DFT results

compound; symmetry; system; method; bulk modulus [GPa]
ScGaAlBP4; Pm, No. 6; 1/1 superlattice; PET-OMAD-S (machine-learned potential); 77
Ti6AlInC2; P4/mmm, No. 123; 1/1 superlattice; PET-OMAD-S (machine-learned potential); 147
SnPbSi2Ge4; P3m1, No. 156; 1/1 superlattice; GFN1-xTB (tight binding); 60
HfPdCdZn; Pmmm, No. 47; -; PET-MAD-S 1.6 (machine-learned potential); 116